Calculations on the reaction [C4H9O3P]H* + RuO4 → [C4H9O3P]ORuO2(OH)* at a full inhibitor layer of butylphosphonic acid (bound by BuPO3H2 → PC4H10O3* + ½ H2; 5.4 per nm²) on clean Cu(111) surface (1.48 nm² periodic slab, gas held at 10 Pa) with transition-state theory on r²SCAN+rVV10 (remark: not checked against measurements; with estimated vibrations) yield a log10 of the backward rate constant (s⁻¹) at 250 °C of -7.5 and a log10 of the reactive sticking probability at 250 °C of -9.0. With transition-state theory on rev-vdW-DF2//r²SCAN+rVV10, we obtain for the reaction Hf(NO3)4 → HfN4O12* (with its ring open) at a full inhibitor layer of aniline (bound by aniline → C6H6N* + ½ H2; 2.0 per nm²) on clean W(110) surface (1.48 nm² periodic slab, gas held at 10 Pa) (remark: not checked against measurements; from a constrained structure, not a true saddle; other bonds change too; with estimated vibrations) a log10 of the backward rate constant (s⁻¹) at 250 °C of -45.0. With transition-state theory on rev-vdW-DF2//r²SCAN+rVV10, we obtain for the reaction O-H* + MoCl5 → O-MoCl4* + HCl at a full inhibitor layer of (dimethylamino)trimethylsilane (bound by SiMe3(NMe2) + H* → SiC3H9* + C2H7N; 2.7 per nm²), less one molecule per cell, on amorphous WO3 with 4.1 OH per nm² (a model of tungsten's native oxide) (1.46 nm² cell, gas at 10 Pa) (remark: not checked against measurements; a product has no bond to the surface, and might desorb; a surface atom is drawn up, over an unknown barrier; from a constrained structure, not a true saddle; may be too low, as electrons probably enter the slab's coarsely sampled conduction band; one patch of a glass that a learned potential made; with estimated vibrations) a log10 of the backward rate constant (s⁻¹) at 400 °C of 2.4. Calculations on the reaction O-H* + MoCl5 → O-MoCl4* + HCl at a full inhibitor layer of trimethoxy(propyl)silane (bound by Si(nPr)(OMe)3 + H* → SiC5H13O2* + CH4O; 1.8 per nm²), less one molecule per cell, on O-terminated TiN(111) with 1 ML O on the sites of the next N layer and H on 1/3 of the O atoms (1.62 nm² periodic slab, gas held at 10 Pa) with transition-state theory on optB88-vdW//r²SCAN+rVV10 (remark: not checked against measurements; each molecule is taken to wait as the bound ion; with estimated vibrations) yield a log10 of the backward rate constant (s⁻¹) at 400 °C of 12.6, an Arrhenius activation energy for desorption of the gaseous product at 400 °C of 0.66 eV, a log10 of the desorption rate constant of the gaseous product in s⁻¹ at 400 °C of 9.7 and a log10 of the reactive sticking probability at 400 °C of 0.0. With transition-state theory on r²SCAN+rVV10, we obtain for the reaction C4H10O3P* → C4H10O2P* + O* at a full inhibitor layer of butylphosphonic acid (bound by BuPO3H2 → PC4H10O3* + ½ H2; 5.9 per nm²) on clean Mo(110) surface (1.54 nm² of surface per supercell) (remark: this method missed its lab check on layers' densities and losses; a structure isn't fully relaxed; other bonds change too; the products may lie far above their lowest places) a log10 of the backward rate constant (s⁻¹) at 250 °C of -2.2. Calculations on the reaction [CH3O3S]* + MoCl5 → Cl* + [CH3O3S]MoCl4 at a full inhibitor layer of methanesulfonic acid (bound by MeSO3H + OH* → CH3SO3* + H2O; 3.6 per nm²) on amorphous Al2O3 surface with an OH density of 7.2 nm⁻² (1.11 nm² periodic slab, gas held at 10 Pa) with transition-state theory on optB88-vdW//r²SCAN+rVV10 (remark: not checked against measurements; from a constrained structure, not a true saddle; in the adsorbed product the ligand only bridges to the surface; one patch of a glass that a learned potential made; the slab has a lower form; the true top may be higher; with estimated vibrations) yield a log10 of the backward rate constant (s⁻¹) at 400 °C of 6.8. With transition-state theory on ωB97M-V//r²SCAN+rVV10, we obtain for the reaction O-H* + Hf(MeCp)2Me(OMe) → O-Hf(MeCp)2(OMe)* + CH4 (Hf(MeCp)2Me(OMe) = methoxo(methyl)bis(methylcyclopentadienyl)hafnium) at a full inhibitor layer of butylphosphonic acid (bound by BuPO3H2 + OH* → PC4H10O3* + H2O; 3.3 per nm²), less one molecule per cell, on amorphous HfO2 with 6.7 OH per nm² (1.19 nm² cell, gas at 10 Pa) (remark: not checked against measurements; a product has no bond to the surface, and might desorb; a surface atom is drawn up, over an unknown barrier; an unconfirmed saddle; one patch of a glass that a learned potential made; with estimated vibrations) a log10 of the backward rate constant (s⁻¹) at 250 °C of 0.7. Calculations on the reaction N-H* + Ru(EtCp)2 → N-Ru(EtCp)* + EtCpH (Ru(EtCp)2 = bis(ethylcyclopentadienyl)ruthenium) on AlN(0001) with 3/4 ML NH2 and 1/4 ML NH3 on the top-layer Al atoms (1.00 nm² periodic slab, gas held at 10 Pa) with transition-state theory on HSE06-D3(BJ)//r²SCAN+rVV10 (remark: r2SCAN+rVV10 missed its lab check on sticking probabilities; a lower path may exist; the polar slab has an unscreened field) yield a log10 of the backward rate constant (s⁻¹) at 250 °C of 12.3 and a log10 of the reactive sticking probability at 250 °C of -31.7. With transition-state theory on optB88-vdW//r²SCAN+rVV10, we obtain for the reaction C2H3O2* + H2O → AcOH + OH* at a full inhibitor layer of acetic acid (bound by AcOH + OH* → C2H3O2* + H2O; 4.1 per nm²) on amorphous TiO2 with 4.1 OH per nm² (1.46 nm² cell, gas at 10 Pa) (remark: r2SCAN+rVV10 missed its lab check on layers' densities and losses; one patch of a glass that a learned potential made) a log10 of the backward rate constant (s⁻¹) at 250 °C of 12.7, an Arrhenius activation energy for desorption of the gaseous product at 250 °C of 1.22 eV, a log10 of the desorption rate constant of the gaseous product in s⁻¹ at 250 °C of 5.8 and a log10 of the reactive sticking probability at 250 °C of -3.7. With transition-state theory on r²SCAN+rVV10, we obtain for the reaction C4H11N* → C4H8 + H2N* + H* at a full inhibitor layer of butylamine (bound by BuNH2 → C4H11N*; 1.7 per nm²) on amorphous Si3N4 with 4.3 NH2 and 4.3 NH per nm² (1.16 nm² cell) (remark: this method missed its lab check on layers' densities and losses; its edge-sharing tetrahedra may be unusually reactive; one patch of a glass that a learned potential made; other bonds change too; the slab has a lower form) a log10 of the backward rate constant (s⁻¹) at 250 °C of -6.8, an Arrhenius activation energy for desorption of the gaseous product at 250 °C of 0.37 eV, a log10 of the prefactor of desorption of the gaseous product in s⁻¹ at 250 °C of 16.1 and a log10 of the desorption rate constant of the gaseous product in s⁻¹ at 250 °C of 12.5. With transition-state theory on rev-vdW-DF2//r²SCAN+rVV10, we obtain for the reaction MoCl5 → MoCl4* + Cl* at a full inhibitor layer of acetic acid (bound by AcOH → C2H3O2* + ½ H2; 7.2 per nm²) on bare Pt(111) (1.67 nm² cell, gas at 10 Pa) (remark: not checked against measurements; a surface atom is drawn up, over an unknown barrier; an inhibitor lifts off the surface, over an unknown barrier; an unconfirmed saddle; each molecule is taken to wait as the bound ion; includes a rearrangement of the surface; the inhibitors move aside, over an unknown barrier; with estimated vibrations) a log10 of the backward rate constant (s⁻¹) at 400 °C of 5.3. Calculations on the reaction C4H9S* → C4H9* + S* at a full inhibitor layer of butanethiol (bound by BuSH → C4H9S* + ½ H2; 5.7 per nm²) on clean Ru(0001) surface (1.57 nm² of surface per supercell) with transition-state theory on r²SCAN+rVV10 (remark: this method missed its lab check on layers' densities and losses; the products may lie far above their lowest places) yield a log10 of the backward rate constant (s⁻¹) at 250 °C of 9.2. Calculations on the reaction C6H6N* + H2O → aniline + OH* at a full inhibitor layer of aniline (bound by aniline → C6H6N* + ½ H2; 2.0 per nm²) on clean Co(0001) surface (1.47 nm² periodic slab, gas held at 10 Pa) with transition-state theory on optB88-vdW//r²SCAN+rVV10 (remark: r2SCAN+rVV10 missed its lab check on layers' densities and losses; an unconfirmed saddle; the reference surface isn't in its lowest form; the saddle covers only part of the step; the top comes before the co-reactant splits; with estimated vibrations) yield a log10 of the backward rate constant (s⁻¹) at 250 °C of 11.8 and a log10 of the reactive sticking probability at 250 °C of -2.8. Calculations on the reaction O-H* + Ta(NMe2)5 → O-Ta(NMe2)4* + HNMe2 (Ta(NMe2)5 = pentakis(dimethylamido)tantalum) on methylated amorphous SiO2 with 2.8 × 10¹⁴ Si-CH3/cm² and 1.4 × 10¹⁴ OH/cm² (SiOCH model) (1.45 nm² periodic slab, gas held at 10 Pa) with transition-state theory on rev-vdW-DF2//r²SCAN+rVV10 (remark: this method missed its lab check on sticking probabilities; one patch of a glass that a learned potential made; the slab may have a lower form) yield a log10 of the backward rate constant (s⁻¹) at 250 °C of 9.6 and a log10 of the reactive sticking probability at 250 °C of 0.0. With transition-state theory on optB88-vdW//r²SCAN+rVV10, we obtain for the reaction O-H* + Ru(EtCp)2 → O-Ru(EtCp)* + EtCpH (Ru(EtCp)2 = bis(ethylcyclopentadienyl)ruthenium) on amorphous InGaZnO4 surface with an OH density of 6.9 nm⁻² (1.16 nm² periodic slab, gas held at 10 Pa) (remark: r2SCAN+rVV10 missed its lab check on sticking probabilities; one patch of a glass that a learned potential made; the slab has a lower form) a log10 of the backward rate constant (s⁻¹) at 250 °C of 7.4 and a log10 of the reactive sticking probability at 250 °C of -13.1. Calculations on the reaction C3H9OSi* + H2 → C3H10OSi + H* at a full inhibitor layer of (dimethylamino)trimethylsilane (bound by SiMe3(NMe2) + H* → SiC3H9* + C2H7N; 2.7 per nm²) on amorphous MoO3 with an OH density of 4.1 nm⁻², as a model of native Mo oxide (1.46 nm² periodic slab, gas held at 10 Pa) with transition-state theory on ωB97M-V//r²SCAN+rVV10 (remark: r2SCAN+rVV10 missed its lab check on layers' densities and losses; a higher saddle may lie on the way; one patch of a glass that a learned potential made) yield a log10 of the backward rate constant (s⁻¹) at 250 °C of 4.5. Calculations on the reaction WF6 → WF5* + F* (with further changes of bonds) on amorphous RuO2 film on Ru(0001) bearing 3.8 OH/nm² (model of the native oxide on Ru) (1.57 nm² periodic slab, gas held at 10 Pa) with transition-state theory on rev-vdW-DF2//r²SCAN+rVV10 (remark: this method missed its lab check on sticking probabilities; its electronic state is in doubt; one patch of a glass that a learned potential made; other bonds change too) yield a log10 of the backward rate constant (s⁻¹) at 250 °C of 2.4. With transition-state theory on r²SCAN+rVV10, we obtain for the reaction Si-H* + HfCl4 → Si-Cl* + HfHCl3 on (0001) face of 4H-SiC with a single hydrogen atom on every outermost silicon (0.98 nm² periodic slab, gas held at 10 Pa) (remark: this method missed its lab check on sticking probabilities; on the hexagonally stacked one of this polytype's two terraces; other bonds change too) a log10 of the backward rate constant (s⁻¹) at 250 °C of 8.0. With transition-state theory on ωB97M-V//r²SCAN+rVV10, we obtain for the reaction O-H* + Si(nPr)(OMe)3 → O-Si(nPr)(OMe)2* + MeOH (Si(nPr)(OMe)3 = trimethoxy(propyl)silane) on hydroxylated m-ZrO2(-111) slab carrying 4.5 bridging OH per nm² (1.33 nm² periodic slab, gas held at 10 Pa) (remark: r2SCAN+rVV10 missed its lab check on sticking probabilities) a log10 of the backward rate constant (s⁻¹) at 250 °C of 8.4 and a log10 of the reactive sticking probability at 250 °C of 0.0.